Task: estimate the HSE06 result for a nitrogen dopant on an oxygen site (NO) in cubic Sc2O3 (space group Ia-3) (spin-polarized, total moment 0 μB at charge state +1 and 1 μB at charge state 0) (remark: a lower electronic state was found; the carrier changes its orbital on the way; one vibration describes it poorly; such barriers missed their lab check, and real ones can be far lower).
Answer: Marcus activation energy for electron capture by the defect in charge state +1 0.05 eV, classical hole trapping barrier from configuration-coordinate potential energy curves, defect charge 0 before capture 0.08 eV and Marcus barrier height for hole trapping at the defect with charge 0 0.11 eV

Task: estimate the DD-r2SCAN result for the zirconium-vacancy pair (ZrSi–VSi) in α-quartz SiO2 (space group P3221) (spin-polarized, total moment 0 μB at charge state 0 and 1 μB at charge state -1) (remark: a lower electronic state was found; the carrier changes its orbital on the way; one vibration describes it poorly; other motions may carry the capture; such barriers missed their lab check, and real ones can be far lower).
Answer: Marcus activation energy for electron capture by the defect in charge state 0 0.24 eV

Task: estimate the r2SCAN result for the arsenic-fluorine pair (As_Si–F_i) in diamond cubic Si (space group Fd-3m) (spin-polarized, total moment 0 μB at charge state +2 and 1 μB at charge state +1) (remark: one charge is never the lowest (negative U); the pair isn't bound at some charges; from an extrapolated curve; such barriers missed their lab check, and real ones can be far lower).
Answer: Marcus activation energy for electron capture by the defect in charge state +2 0.12 eV and Marcus barrier height for hole trapping at the defect with charge +1 0.15 eV

Q: What does HISS give for the nitrogen-vacancy pair (NO–VZn) in monoclinic ZnGaInO4 (space group P2/m) (ordered cation arrangement, on O coordinated by 3 In and 1 Zn at 2.12 Å on average, and after one-electron capture on O coordinated by 2 Ga and 2 Zn at 1.99 Å on average, magnetization 0 μB in charge state +3, 1 μB in charge state +2) (remark: it has rearranged away from the named sites; the same atoms are lower as another defect; an unsure charge correction; such barriers missed their lab check, and real ones can be far lower)?
A: The Marcus activation energy for electron capture by the defect in charge state +3 is 0.00 eV, the classical hole trapping barrier from configuration-coordinate potential energy curves, defect charge +2 before capture is 0.06 eV and the Marcus barrier height for hole trapping at the defect with charge +2 is 0.03 eV.

Q: What does r2SCAN give for a palladium dopant on a titanium site (PdTi) in rutile (TiO2) (spin-polarized, total moment 0 μB at charge state 0 and 1 μB at charge state -1) (remark: depends on the cell's size; such barriers missed their lab check, and real ones can be far lower)?
A: The Marcus activation energy for electron capture by the defect in charge state 0 is 0.02 eV.

Task: estimate the HISS result for the zirconium self-interstitial (Zr_i) in monoclinic ZrO2 (space group P21/c) (spin-polarized, total moment 0 μB at charge state +4 and 1 μB at charge state +3) (remark: an unsure charge correction; such barriers missed their lab check, and real ones can be far lower).
Answer: Marcus activation energy for electron capture by the defect in charge state +4 0.81 eV

Q: What does HSE06 give for the lithium-vacancy pair (LiGa–VO) in monoclinic Ga2O3 (Ga site with 4 O neighbours at a mean 1.84 Å and O site with 3 Ga neighbours at a mean 1.91 Å, magnetic moment 1 μ_B at q = +1 and 0 μ_B at q = 0) (remark: the carrier changes its orbital on the way; the host also self-traps holes; such barriers missed their lab check, and real ones can be far lower)?
A: The Marcus barrier height for hole trapping at the defect with charge 0 is 0.01 eV.

Task: estimate the HSE06 result for the tungsten-hydrogen pair (W_Hf–H_i) in monoclinic HfO2 (spin-polarized, total moment 0 μB at charge state +3 and 1 μB at charge state +2) (remark: the pair isn't bound at some charges; such barriers missed their lab check, and real ones can be far lower).
Answer: Marcus activation energy for electron capture by the defect in charge state +3 1.29 eV

Q: What does HISS give for interstitial Ni in alpha-Al2O3 (space group R-3c) (net spin 1 μB at charge +3 and 2 μB at charge +2) (remark: the carrier changes its orbital on the way; such barriers missed their lab check, and real ones can be far lower)?
A: The Marcus barrier height for hole trapping at the defect with charge +2 is 0.07 eV.

Task: estimate the HSE06 result for interstitial W in zinc-blende GaAs (space group F-43m) (net spin 3 μB at charge +3 and 2 μB at charge +2) (remark: such barriers missed their lab check, and real ones can be far lower).
Answer: Marcus activation energy for electron capture by the defect in charge state +3 2.09 eV, classical hole trapping barrier from configuration-coordinate potential energy curves, defect charge +2 before capture 0.03 eV and Marcus barrier height for hole trapping at the defect with charge +2 0.03 eV

Task: estimate the HISS result for Cl on C's site in C (space group Fd-3m) (net spin 2 μB at charge +1 and 3 μB at charge 0) (remark: the spin is unsure; such barriers missed their lab check, and real ones can be far lower).
Answer: Marcus activation energy for electron capture by the defect in charge state +1 1.23 eV and Marcus barrier height for hole trapping at the defect with charge 0 1.53 eV

Q: What does r2SCAN give for a vanadium dopant on an yttrium site in cubic Y2O3 (Y site with O coordination number 6 and average bond distance 2.28 Å, supercell moment 1 μB for charge +1, 2 μB for charge 0) (remark: a real capture probably passes through an excited state; such barriers missed their lab check, and real ones can be far lower)?
A: The Marcus activation energy for electron capture by the defect in charge state +1 is 0.45 eV.

Q: What does HISS give for the calcium-phosphorus pair (CaGa–PN) in hexagonal GaN (total spin moment of 0 μB in the +3 charge state and 1 μB in the +2 charge state, with a metastable structure in the +2 charge state) (remark: it has rearranged away from the named sites; one charge is never the lowest (negative U); the same atoms are lower as another defect; a lower electronic state was found; the carrier changes its orbital on the way; one vibration describes it poorly; such barriers missed their lab check, and real ones can be far lower)?
A: The Marcus activation energy for electron capture by the defect in charge state +3 is 0.06 eV, the classical hole trapping barrier from configuration-coordinate potential energy curves, defect charge +2 before capture is 0.72 eV and the Marcus barrier height for hole trapping at the defect with charge +2 is 0.12 eV.

Q: What does HSE06 give for a substitutional copper impurity at the boron site in zinc-blende boron nitride (net spin 2 μB at charge 0 and 1 μB at charge -1, in a metastable form at charge 0) (remark: the carrier changes its orbital on the way; such barriers missed their lab check, and real ones can be far lower)?
A: The Marcus barrier height for hole trapping at the defect with charge -1 is 1.36 eV.

Q: What does HISS give for an iridium dopant on a gallium site (IrGa) in zinc-blende GaP (space group F-43m) (total spin moment of 0 μB in the 0 charge state and 1 μB in the -1 charge state, with a metastable structure in the -1 charge state) (remark: the spin is unsure; such barriers missed their lab check, and real ones can be far lower)?
A: The Marcus activation energy for electron capture by the defect in charge state 0 is 1.31 eV and the Marcus barrier height for hole trapping at the defect with charge -1 is 2.07 eV.

Task: estimate the r2SCAN result for Au on Ti's site in tetragonal SrTiO3 (space group I4/mcm) (net spin 0 μB at charge -1 and 1 μB at charge -2) (remark: one charge is never the lowest (negative U); depends on the cell's size; may include a distortion of the host itself; from an extrapolated curve; such barriers missed their lab check, and real ones can be far lower).
Answer: Marcus activation energy for electron capture by the defect in charge state -1 0.10 eV and Marcus barrier height for hole trapping at the defect with charge -2 0.21 eV

Task: estimate the HSE06 result for an yttrium dopant on a germanium site (YGe) in rutile GeO2 (space group P42/mnm) (spin-polarized, total moment 1 μB at charge state 0 and 0 μB at charge state -1) (remark: from an extrapolated curve; such barriers missed their lab check, and real ones can be far lower).
Answer: Marcus activation energy for electron capture by the defect in charge state 0 1.13 eV, classical hole trapping barrier from configuration-coordinate potential energy curves, defect charge -1 before capture 0.11 eV and Marcus barrier height for hole trapping at the defect with charge -1 0.14 eV

Q: What does DD-r2SCAN give for the silicon-vacancy pair (SiGe–VGe) in Ge-I (spin-polarized, total moment 2 μB at charge state -2 and 1 μB at charge state -3) (remark: the spin is unsure; the pair isn't bound at some charges; depends on the cell's size; such barriers missed their lab check, and real ones can be far lower)?
A: The Marcus activation energy for electron capture by the defect in charge state -2 is 0.04 eV.

Task: estimate the r2SCAN result for a gold dopant on a zinc site (AuZn) in zinc-blende ZnS (spin-polarized, total moment 1 μB at charge state 0 and 0 μB at charge state -1) (remark: such barriers missed their lab check, and real ones can be far lower).
Answer: Marcus barrier height for hole trapping at the defect with charge -1 0.22 eV

Q: What does HSE06 give for a carbon dopant on an oxygen site (CO) in ZrHfO4 (space group Pc) (O site, 1 Hf + 2 Zr neighbours at a mean 2.11 Å, net moment 0 μB at charge 0 and 1 μB at charge -1, metastable form at charge -1) (remark: one charge is never the lowest (negative U); a lower electronic state was found; other motions may carry the capture; one vibration describes it poorly; the host also self-traps holes; from an extrapolated curve; such barriers missed their lab check, and real ones can be far lower)?
A: The Marcus barrier height for hole trapping at the defect with charge -1 is 0.10 eV.

Q: What does HISS give for a silver dopant on an aluminum site (AgAl) in wurtzite AlN (space group P63mc) (spin-polarized, total moment 1 μB at charge state -1 and 0 μB at charge state -2) (remark: such barriers missed their lab check, and real ones can be far lower)?
A: The Marcus barrier height for hole trapping at the defect with charge -2 is 1.44 eV.

Q: What does r2SCAN give for a manganese dopant on a silicon site (MnSi) in orthorhombic Si2N2O (space group Cmc21) (spin-polarized, total moment 2 μB at charge state +1 and 3 μB at charge state 0) (remark: such barriers missed their lab check, and real ones can be far lower)?
A: The Marcus barrier height for hole trapping at the defect with charge 0 is 0.00 eV.

Task: estimate the DD-r2SCAN result for Ti on Si's site next to a vacancy of Si in 4H-SiC (space group P63mc) (on the hexagonal site of Si and the quasi-cubic site of Si, net spin 2 μB at charge -2 and 1 μB at charge -3) (remark: such barriers missed their lab check, and real ones can be far lower).
Answer: Marcus activation energy for electron capture by the defect in charge state -2 0.06 eV

Task: estimate the r2SCAN result for a zinc vacancy defect (VZn) in zinc-blende ZnSe (space group F-43m) (total spin moment of 0 μB in the 0 charge state and 1 μB in the -1 charge state, with a metastable structure in the -1 charge state) (remark: the spin is unsure; one vibration describes it poorly; one charge would lose its carrier to a band; from an extrapolated curve; such barriers missed their lab check, and real ones can be far lower).
Answer: Marcus activation energy for electron capture by the defect in charge state 0 0.01 eV, classical hole trapping barrier from configuration-coordinate potential energy curves, defect charge -1 before capture 0.65 eV and Marcus barrier height for hole trapping at the defect with charge -1 0.45 eV

Q: What does HISS give for the germanium-phosphorus pair (GeSi–PSi) in beta-Si3N4 (spin-polarized, total moment 0 μB at charge state +1 and 1 μB at charge state 0) (remark: one charge is never the lowest (negative U); the carrier changes its orbital on the way; such barriers missed their lab check, and real ones can be far lower)?
A: The Marcus activation energy for electron capture by the defect in charge state +1 is 0.00 eV.

Q: What does r2SCAN give for an arsenic vacancy defect (VAs) in cubic AlAs (spin-polarized, total moment 1 μB at charge state 0 and 0 μB at charge state -1) (remark: one charge is never the lowest (negative U); such barriers missed their lab check, and real ones can be far lower)?
A: The Marcus activation energy for electron capture by the defect in charge state 0 is 0.02 eV and the Marcus barrier height for hole trapping at the defect with charge -1 is 0.17 eV.

Task: estimate the HSE06 result for the indium-hydrogen pair (In_Zn–H_i) in wurtzite ZnO (space group P63mc) (total spin moment of 1 μB in the +1 charge state and 0 μB in the 0 charge state, with a metastable structure in the +1 charge state) (remark: one charge is never the lowest (negative U); the pair isn't bound at some charges; such barriers missed their lab check, and real ones can be far lower).
Answer: Marcus activation energy for electron capture by the defect in charge state +1 0.03 eV, classical hole trapping barrier from configuration-coordinate potential energy curves, defect charge 0 before capture 0.08 eV and Marcus barrier height for hole trapping at the defect with charge 0 0.02 eV

Task: estimate the r2SCAN result for a carbon dopant on an oxygen site (CO) in hexagonal La2O3 (space group P-3m1) (total spin moment of 1 μB in the +5 charge state and 0 μB in the +4 charge state, with a metastable structure in the +4 charge state) (remark: one charge is never the lowest (negative U); an unsure charge correction; the host also self-traps holes; such barriers missed their lab check, and real ones can be far lower).
Answer: Marcus barrier height for hole trapping at the defect with charge +4 0.02 eV

Q: What does DD-r2SCAN give for a manganese dopant on an indium site (MnIn) in bixbyite In2O3 (space group Ia-3) (6-fold O-coordinated In site, mean distance 2.19 Å, total magnetic moment 3 μB for q = +1 and 4 μB for q = 0, metastable configuration for q = +1) (remark: such barriers missed their lab check, and real ones can be far lower)?
A: The Marcus activation energy for electron capture by the defect in charge state +1 is 0.03 eV.

Q: What does r2SCAN give for a silicon dopant on a tin site (SiSn) in rutile SnO2 (space group P42/mnm) (spin-polarized, total moment 1 μB at charge state +1 and 0 μB at charge state 0) (remark: one charge would lose its carrier to a band; from an extrapolated curve; such barriers missed their lab check, and real ones can be far lower)?
A: The Marcus activation energy for electron capture by the defect in charge state +1 is 1.64 eV, the classical hole trapping barrier from configuration-coordinate potential energy curves, defect charge 0 before capture is 0.14 eV and the Marcus barrier height for hole trapping at the defect with charge 0 is 0.14 eV.

Task: estimate the HISS result for phosphorus on the indium site (PIn) in zinc-blende InP (space group F-43m) (total spin moment of 1 μB in the +1 charge state and 0 μB in the 0 charge state, with a metastable structure in the 0 charge state) (remark: such barriers missed their lab check, and real ones can be far lower).
Answer: Marcus activation energy for electron capture by the defect in charge state +1 0.03 eV, classical hole trapping barrier from configuration-coordinate potential energy curves, defect charge 0 before capture 1.67 eV and Marcus barrier height for hole trapping at the defect with charge 0 1.16 eV